Calculated properties

r2SCAN gives an O atom (bonded to 1 In and 3 Ga; 3.19 Å from the defect) at interstitial H (charge +1; as a hydroxyl; nearest metals Ga at 2.4 Å, In at 2.8 Å, Ga at 2.8 Å, Ga at 3.0 Å and In at 3.1 Å) in amorphous 1:4:1 indium-gallium-zinc oxide (remark: not checked against measurements; a learned potential made the glass; without the cell's charged background, about 0.2 eV higher per unit of positive charge; with the core hole its sign may differ) an initial-state O 1s binding-energy shift (relative to its element's mean in the defect-free film) of 0.69 eV and an initial-state O 1s binding-energy shift (relative to the same atom without the defect) of 0.19 eV. LC-ωPBE-D3(BJ)/SMD//B3LYP-D4 predicts that the aqueous oxidation of the Si-Si bond of SiH(SiH3)2-SiH3 (a cluster model of silicon) by HO2⁻ (2 further explicit waters, etchant at 1 mol/L, multistep oxidation) (remark: this method missed its lab check) has a Gibbs energy of the reactant complex relative to the separated reactants (25 °C) of 33.3 kJ/mol, a Gibbs energy of the first transition state relative to the separated reactants (Si-O forms, 25 °C) of 39.9 kJ/mol, a Gibbs energy of the intermediate relative to the separated reactants (with the bond whole, 25 °C) of 33.8 kJ/mol, a Gibbs energy of the second transition state relative to the separated reactants (Si-O forms, Si-Si breaks, O-O breaks and H transfer, 25 °C) of 85.0 kJ/mol and a Gibbs energy of the product complex relative to the separated reactants (25 °C) of -468.6 kJ/mol. PBEsol on HSE06 geometries gives Ni on Ti's site in rutile TiO2 [P42/mnm] (charge +2, spin 1, about Cs symmetry, nucleus: O with 1 Ni at 1.86 Å and 2 Ti at 2.20 to 2.22 Å, with the most spin, mean of 2 alike) (remark: a lower, rearranged state exists; the ground state is unsure; not a gapped ground state in this method) an isotropic ¹⁷O hyperfine coupling a of -10.8 MHz, an axial ¹⁷O hyperfine coupling b (A∥ = a + 2b) of -41.3 MHz, a quadrupole coupling eQVzz/h of ¹⁷O of -4.17 MHz and a net spin on the atom (in its Voronoi cell) of 0.578 electrons. r2SCAN+rVV10 predicts that antipolar orthorhombic (Pbca) Hf0.5Zr0.5O2 with Li on 6.25% of the cation sites and compensating vacancies on 4.69% of the O sites (stress-free, one quasi-random Hf15Zr15Li2O61 cell) has a mean Bader charge of Li of 0.91 e, a mean Bader charge of Hf of 2.72 e, a mean Bader charge of Zr of 2.68 e and a mean Bader charge of O of -1.36 e. HISS + transition-state theory with a kT/h prefactor predicts that regular silicon-silicon bond near the interface of Si₄O₅N₂ on Si(001) (1.0 Å into the Si from interface 1, total charge 0, reaction: Si-Si + H2S → Si-SH + H-Si) (remark: one path at one site in one model; not checked against measurements) has a log10 of the zero-point-corrected forward rate per second (at 125 °C) of -10.1, a log10 of the zero-point-corrected forward rate per second (at 400 °C) of -0.5, a log10 of the zero-point-corrected reverse rate per second (at 125 °C) of -1.5 and a log10 of the zero-point-corrected reverse rate per second (at 400 °C) of 4.6. r2SCAN ΔSCF predicts that a Zn atom (neighbours O at 1.96, 2.04, 2.08, 2.22 and 2.26 Å; nearest metal In at 2.99 Å; 1.74 Å from the defect) at an O vacancy (charge +2; the missing O was bonded to 2 In and 1 Zn; nearest metals Zn at 1.7 Å, In at 2.5 Å, In at 2.6 Å, In at 3.4 Å and In at 3.5 Å) in amorphous 10:1:1 indium-gallium-zinc oxide (remark: not checked against measurements; a learned potential made the glass; without the cell's charged background, about 0.2 eV higher per unit of positive charge) has a core-level Zn 2p binding-energy shift (relative to its element's mean in the defect-free film) of 0.63 eV. r2SCAN-D4/SMD//B3LYP-D4 with no outer waters gives the formation of [WO₂(C₆H₄O₂)₂]²⁻ and 2 H₂O from [WO₃(C₆H₄O₂)(H₂O)]²⁻ and C₆H₆O₂ in aqueous solution (ligand, in any protonation state: catecholate) (remark: not checked against measurements, and ωB97M-V/SMD's mean absolute error on binding constants is 9.3 log units) a log10 of the equilibrium constant at 25 °C of 8.3. optB86b-vdW on r2SCAN geometries predicts that indium diffusion via vacancies in Mo₃Si [Pm3̄n] (Mo-substitutional, in a pair with V_Mo, rich limits at Δμi = 0 or zero vacancy formation energy, whichever is reached first, without other compounds) (remark: the same calculation in r2SCAN missed its lab check; an upper bound; diffusion in real samples may be far faster) has an activation energy of diffusion with equilibrium vacancies (Mo-rich) of 3.85 eV and an activation energy of diffusion with equilibrium vacancies (Si-rich) of 3.44 eV. DD-r2SCAN gives F on O's site next to Sr on La's site in rhombohedral LaAlO3 [R-3c] (in its lowest form at each charge) (remark: rough, as the host's stress is far from linear; depends on the cell's size; not checked against measurements) a pressure coefficient of the transition level's height above the valence band (+1/0) of -6 meV/GPa and a pressure coefficient of the transition level's depth below the conduction band (+1/0) of -3 meV/GPa. PBEsol ΔSCF on r2SCAN geometries gives a C atom (bonded to 1 Si at 1.99 Å and 5 Ti at 2.01 to 2.10 Å; bonded to the added Si; 2.0 Å into the electrode from the electrode's outer plane) at Si on Ti's site (in the electrode's outer plane) in a stack of Ti₃AlC(001)/monoclinic HfO₂(001)/Ti₃AlC(001) (remark: atoms' shifts narrowly missed their lab check; one small model of the interface; atoms move off their sites; the stack's own moments are left out) a core-level C 1s binding-energy shift (relative to the same atom without the defect) of 0.31 eV, an initial-state part of the C 1s shift (relative to the same atom without the defect) of 0.33 eV and a final-state (screening) part of the C 1s shift (relative to the same atom without the defect) of -0.02 eV. LAK ΔSCF on r2SCAN geometries predicts that a random atom in amorphous 1:3:2 indium-gallium-zinc oxide (defect-free) (remark: not checked against measurements; a learned potential made the glass) has a core-level In 3d binding-energy shift (relative to its element's mean in the defect-free film, mean over 16 sites) of -0.08 eV, a core-level In 3d binding-energy shift (relative to its element's mean in the defect-free film, lowest of 16 sites) of -0.52 eV, a core-level In 3d binding-energy shift (relative to its element's mean in the defect-free film, highest of 16 sites) of 0.51 eV, a scatter (1σ) of the core-level In 3d binding-energy shift (over 16 sites) of 0.28 eV, a core-level In 3d binding-energy shift (relative to its element's mean in the defect-free film, mean over the 9 sites where it's bonded to 5 O) of -0.01 eV and a core-level In 3d binding-energy shift (relative to its element's mean in the defect-free film, mean over the 6 sites where it's bonded to 6 O) of -0.20 eV. r2SCAN+rVV10 gives the reaction Ge-S + HBr → Ge-Br + H-S of one molecule with one Ge-S bond in amorphous phase of GeS₂ (one bond selected for low ETS, r = 2.35 Å, CN(attacked Ge) = 2 S, CN(leaving S) = 2 Ge, θ(Ge–S–Ge) = 83°) (remark: this method missed its lab check on reaction energies; a learned potential made the glass) a free energy of reaction (each gas at 1 bar, 25 °C) of -0.40 eV, a free energy of reaction (each gas at 1 bar, 400 °C) of 0.12 eV and a free energy of reaction (each gas at 1 bar, 900 °C) of 0.78 eV. r2SCAN molecular dynamics predicts that one impact of a neutral 15 eV Ar atom on rearranged form of bare β-Si3N4(0001) (incident along the normal, aimed at a point 0.1 Å from the highest atom, which is N, on a line that passes 0.10 Å from N at the top and 1.47 Å from Si 0.6 Å below the top, slab at 0 K) (remark: not checked against measurements; one trajectory, not a mean) has a kinetic energy of the reflected Ar of 4.51 eV, a share of its energy that the reflected Ar keeps of 30.1 %, an exit angle of the reflected Ar (from the normal) of 28 degrees and a scattering angle of the reflected Ar (from its incident direction) of 152 degrees. ωB97X-D3(BJ) gives gaseous triplet CuH(OH)I (remark: a species has a lower, rearranged form; a species is a high-lying triplet, not what would really form) a dipole moment of 1.56 D. transition-state theory on PBEsol with r2SCAN+rVV10's prefactor predicts that an individual tantalum atom adsorbed on the (111) surface of iridium under an equibiaxial compressive strain of 1.5% (remark: not checked against measurements) has a rate per path of hopping in the easiest direction (25 °C) of 1200 s⁻¹, a rate per path of hopping in the easiest direction (100 °C) of 92000 s⁻¹, a rate per path of hopping in the easiest direction (250 °C) of 1.2e+07 s⁻¹ and a rate per path of hopping in the easiest direction (400 °C) of 1.9e+08 s⁻¹. r2SCAN-D4//ωB97X-D3(BJ) gives the gas-phase silylation Mo(CH2CHCH2)Cp(CO)2 + SiHCl3 → Mo(SiCl3)Cp(CO)2 + CH3CHCH2 (remark: not checked against measurements; DFT didn't confirm the whole path; part of the path wasn't followed, so the barrier may be higher) a transition-state enthalpy at 298 K (relative to the separated reactants, singlet path) of 85.4 kJ/mol. B3LYP-D4/C-PCM gives the second transition structure along the aqueous reaction pathway for water-induced In–P scission in InP modeled as an In(OH)₂(H₂O)-PH₂ cluster (6 further explicit waters, in pure water, hydrolysis; at this point: In-P breaks) a In-P distance (bond to the leaving group) of 3.437 Å and a magnitude of the imaginary frequency of 31 cm-1. HSE06 predicts that an N vacancy near the interface of Al2O3 on Al0.25Ga0.75N(0001) (0.9 Å into the Al0.25Ga0.75N from interface 2, the N face, (000-1), of Al0.25Ga0.75N against Al2O3, at a site bonded to 1 Al + 3 Ga) (remark: one site in one model; a metastable level; this method missed its lab check) has a transition level above valence band of Al0.25Ga0.75N (+2/+1) of 1.00 eV, a transition level below conduction band of Al0.25Ga0.75N (+2/+1) of 2.72 eV, a transition level above valence band of amorphous Al2O3 (+2/+1) of 2.03 eV and a transition level below conduction band of amorphous Al2O3 (+2/+1) of 3.41 eV. PBE0-D3(BJ) on r2SCAN+rVV10 geometries gives the reaction Si-C + H2S → Si-SH + H-C of one molecule with one Si-C bond in hydrogenated amorphous silicon carbide (a-SiC:H, 42 at.% H, Si₄₀C₄₄H₆₀ cell) (a single bond of length 1.9 Å selected for low TS energy, target Si bound to 4 C, departing C bound to 4 Si at 84°, 104° and 136° from the bond) (remark: the glass is a bond-switching model) a calculated gap of the cell at Γ (before the molecule comes) of 4.57 eV, a calculated gap of the cell at Γ (with the molecule beside it, before it reacts) of 4.58 eV, a calculated gap of the cell at Γ (at the transition state) of 4.10 eV and a calculated gap of the cell at Γ (in the product) of 4.58 eV. rev-vdW-DF2 predicts that the band of the Si-O stretch of OH bonded to Si (mixed with the motion of the slab's own bonds; the lower in wavenumber of 2 such; 2 modes per cell) at the reacting site after the step O-SiMe3* + SiCl4 → O-SiCl3* + SiMe3Cl (earlier: SiMe3(NMe2) binds at O-H and loses NMe2 as HNMe2) on α-cristobalite SiO₂(101) with a single-silanol density of 4.9 nm⁻² (1.6 nm² per periodic cell) (remark: not checked against measurements; the product may have lower forms) has an infrared intensity (per cell, field normal to the surface) of 33 km/mol. r2SCAN+rVV10 gives rutile TiO₂ with 1 Ti replaced by In and 1 O by Cl in a supercell of 16 formula units (lowest in energy of the arrangements tried, relaxed to σij = 0, Cm space group) (remark: not checked against measurements; the rutile cell can't hold a distortion that may lower it) a share of O in the valence band edge of 0.95, a share of Ti in the conduction band edge of 0.95 and a share of O in the conduction band edge of 0.05. r2SCAN gives an O atom (bonded to 3 In and 1 Ga; 2.86 Å from the defect) at an O vacancy holding one H (charge -1; as H on metal; the missing O was bonded to 2 In and 1 Ga; nearest metals Ga at 1.7 Å, In at 1.8 Å, In at 2.2 Å, Ga at 3.1 Å and Ga at 3.4 Å) in amorphous 3:2:1 indium-gallium-zinc oxide (remark: such values missed their lab check; a learned potential made the glass; it may ionize in a larger cell; metals trap two of the electrons, and in HSE06 such forms are almost never as stable as charge +1) a quadrupole coupling C_Q of ¹⁷O of -0.99 MHz and a field-gradient asymmetry η of 0.34. r2SCAN molecular dynamics predicts that the recoil ejection of Zn from the surface of wz-ZnO(101̄0) (bare, then O exchanged for 2 F, 0.7/nm²) (kick along the outward normal to the Zn atom, which has 2 Zn-O and 2 Zn-F bonds to the surface and lies 1.36 Å below the highest atom, 1.34 nm² cell at 0 K, one trajectory after a recoil of 9.324 eV, the departing fragment being the kicked atoms with any ligands that hung on them, less any that have broken away) has a rise of the departing fragment (at 117.8 fs) of 3.55 Å and a rise of the departing fragment (at 144.04 fs) of 4.04 Å. TASK on r2SCAN geometries predicts that cubic SrTiO3 (Pm-3m) with Ge on 12.5% of the Ti sites (2.1×10²¹ cm⁻³) (periodic array of neutral dopants, at the undoped r2SCAN lattice, no spin-orbit coupling) (remark: not checked against measurements) has a dopant scattering potential for electrons (rms matrix element times cell volume, between states 0.80 Å⁻¹ apart and 0.09 eV from the band edge) of 86 eV Å³.